Computed values

HfO2 [Pca21], Y on Hf's site, charge +1, spin 1, about C1 symmetry, nucleus: Hf with 7 O at 2.05 to 2.21 Å, 4.2 Å from the atom with the most spin | hybrid DFT (HSE06) (remark: a lower, rearranged state exists; the defect's images may have set the spin's place; the electron may be partly the host's own) | spin density integrated over the atom's Voronoi cell -0.020 electrons | s-orbital spin population in the atom's PAW sphere -0.001 electrons | p-projected spin magnetization within the atom's PAW sphere -0.001 electrons | d contribution to the site's PAW-sphere spin magnetisation -0.019 electrons